With DFT (PBE), we obtain for SiC in P3m1 (+2% [0001] uniaxial strain) a mean electron mass of 0.35 m_e. Experiment gives unstrained SiC (phase not stated) an electron mass of 0.6 m_e (mean value).

With vdW-DF-C09, we obtain for SnTiS$_4$ in P3m1 (-0.75% [11-20] uniaxial strain) (remark: doubtful) a mean electron mass of 0.72 m_e.

With DFT (LDA), we obtain for MoWSe$_4$ in P-6m2 a mean electron mass of 0.53 m_e.

Calculations on Al$_3$PAs$_2$ in Cc with WC (remark: doubtful) yield a mean electron mass of 0.31 m_e.

Calculations on a 2D slab of GaTe with DFT (PBEsol) yield a mean electron mass of 0.27 m_e.

With AM05, we obtain for anhydrite (CaSO4) in Cmcm (-1.6% biaxial strain in the (001) plane) a mean electron mass of 0.53 m_e.

Calculations on LiCsClI in R3m with DFT (PBE) yield a mean electron mass of 0.40 m_e.

Calculations on InGa3Se2S2 in P3m1 (+2.4% biaxial strain in the (10-10) plane) with PBE+D3(BJ) yield a mean electron mass of 0.16 m_e.

With PBE+D3, we obtain for Sr$_3$SbCl$_3$ in Pm-3m a mean electron mass of 0.41 m_e.

With DFT (PBEsol), we obtain for SnGe$_2$SiO$_8$ in Cmm2 a mean electron mass of 0.25 m_e.

With DFT (PBE), we obtain for Ga$_2$ScLaO$_6$ in P4/mmm (at the lattice parameters of LaYGa$_2$O$_6$) a mean electron mass of 0.94 m_e.

With DFT (PBE), we obtain for SrSnHfZrO6 in R3m (-1.5% biaxial strain in the (0001) plane, other dimensions held) (remark: doubtful) a mean electron mass of 0.50 m_e.

Calculations on Li2SbNbO6 in R-3 (+2% uniaxial strain along [11-20]) with DFT (PBEsol) (remark: doubtful) yield a mean electron mass of 0.71 m_e.

With GFN1-xTB (tight binding), we obtain for α-Si$_3$N$_4$ a mean electron mass of 0.88 m_e. In experiments on Si3N4 (amorphous), the electron mass is 0.5 m_e (film, approximate value).

Calculations on LaNbO4 in Pmc21 with PBEsol+U yield a mean electron mass of 1.90 m_e.

Calculations on a 2D slab of W$_3$S$_5$Se (+0.75% uniaxial strain along the shortest lattice vector) with GFN1-xTB (tight binding) yield a mean electron mass of 0.40 m_e.